Computed values

- Ni$_{2}$LuGe$_{3}$ (I4/mmm, no. 139): r²SCAN+DMFT at 600 K with a fixed double counting, paramagnetic PM-state E$_{gap}$ (DMFT) 0.0 eV, mass enhancement m*/m from DFT+DMFT 1.20, coefficient of the T-linear electronic heat capacity per formula unit in DMFT 6.9 mJ/(mol K²), largest single-axis instantaneous local moment from dynamical mean-field theory 0.99 μB, largest long-lived local moment along one axis in paramagnetic DMFT 0.10 μB
- B2 CoTi (Pm-3m, no. 221), double counting: fixed, kelvin: 600: r²SCAN+DMFT at 600 K with a fixed double counting, paramagnetic PM-state E$_{gap}$ (DMFT) 0.0 eV; vs experiment: CoTi (Pm-3m): band gap 0 eV (a metal, no gap)
- L12 NiFe$_{3}$ (Pm-3m, no. 221), double counting: fixed, bands: r2scan, kelvin: 600: r²SCAN+DMFT at 600 K with a fixed double counting, paramagnetic PM-state E$_{gap}$ (DMFT) 0.0 eV
- GaCoMn (P3m1, no. 156), double counting: fixed, bands: pbesol, kelvin: 600: PBEsol+DMFT at 600 K with a fixed double counting, paramagnetic PM-state E$_{gap}$ (DMFT) 0.0 eV, largest long-lived local moment along one axis in paramagnetic DMFT 3.22 μB, largest single-axis instantaneous local moment from dynamical mean-field theory 3.45 μB